Computed values

bare W(110), band of the rock of CH2 bonded to C and Ru (mixed with the rock of CH3 bonded to C; C-C stretch of CH3 bonded to C; the higher in wavenumber of 2 such; one mode per cell) at the reacting site after the step Ru(dmbd)(CO)3 → Ru(dmbd)(CO)2* + CO* (dmbd = 2,3-dimethylbutadiene), 1.1 nm² cell
functional: DFT (PBEsol)
remark: such values missed their lab check in r2SCAN+rVV10; the product may have lower forms
harmonic vibrational frequency: 1162 cm-1

atomic F overlayer on TiSi(210) with mixed Si/Ti termination, axes b < c < a, 5.1 F atoms/nm²
functional: r2SCAN+rVV10 on rescaled rev-vdW-DF2 geometries
remark: the same calculation in rev-vdW-DF2 missed its lab check on pure metals
average binding energy per F with μ_F = E(HF, g) − ½ E(H2, g), negative if exothermic: -1.33 eV

a-Si3N4 terminated by F (4.3 nm⁻²) and NH (4.3 nm⁻²), surface Si atom (bonded to 4 N, and to N of the adsorbate; 1.5 Å below the adsorbate-free surface's top heavy atom) beside intact adsorbed HNMe2, coverage 0.86 per nm²
functional: r2SCAN+rVV10
remark: one small patch, and a learned potential made the glass; the surface is metastable, as it has a lower form
shortest Si–N bond length: 1.74 Å
longest Si–N bond: 1.88 Å
surface–adsorbate Si–N bond length: 2.05 Å

gallium arsenide (GaAs) (space group F-43m), F_i at the Ga core of the Lomer edge dislocation, Burgers vector 1/2⟨110⟩, line along ⟨110⟩, glide plane (001), core structure: 5/7 ring, one defect per 16.0 Å of line
functional: HSE06 on r2SCAN geometries
remark: not checked against measurements; the crystal between the cell's cores is strongly sheared
most stable charge state at the dislocation core with the Fermi level 47% of the way up the gap: 1 e
equilibrium charge state q in the bulk for EF = E_VBM + 47% of Eg: -1 e
bulk defect level (+1/-1) above Ev: 0.23 eV

gas-phase reaction MoOF4 + Si(OSiH3)3 → MoF4 + Si(O)(OSiH3)3, second reactant: a molecular model of an E′ centre, which is a threefold Si with an unpaired electron; surface modeled: silica
functional: PW6B95-D3(BJ) on a saddle from the learned potential OrbMol-v2
remark: not checked against measurements; DFT didn't confirm this saddle
transition-state electronic energy relative to the separated reactants (doublet path, step 2 of 2): 83.9 kJ/mol

alpha-Al2O3, F-for-O substitution (F_O), net spin 0 μB at charge +1 and 1 μB at charge 0
functional: HSE06 hybrid DFT
remark: one charge is never the lowest (negative U); from an extrapolated curve; such barriers missed their lab check, and real ones can be far lower
Eb,n (classical, CC diagram, q = +1 before capture): 0.53 eV
activation barrier for capture of an electron at charge +1, Marcus model: 0.55 eV

O at the Σ9 (221)[1-10] symmetric tilt grain boundary in fcc Ir, substituting for Ir, 2.25 solute atoms per nm²
functional: PBEsol + Landauer transport
remark: the same calculation in r2SCAN missed its lab check on pure metals' clean boundaries; may not be converged
increase in resistance-area product over the clean boundary: 0.077 fΩ m²
resistance-area product: 0.687 fΩ m²
average electron reflection coefficient: 57.6 %
specific Landauer conductance (per unit area): 0.8386 ×10¹⁵ S/m²

anion-substituted wurtzite Al0.67Sc0.33N with 4.17 C and 4.17 O atoms per 100 anion sites, stress-free, one quasi-random Al32Sc16C2N44O2 cell, uniform polarization reversal through the layered hexagonal structure
functional: r2SCAN+rVV10
remark: this method missed its lab check; real films switch at far lower fields
intrinsic Ec from the steepest slope of the path (forward): 12.8 MV/cm
intrinsic coercive field from the maximum slope of the switching path, backward: 9.2 MV/cm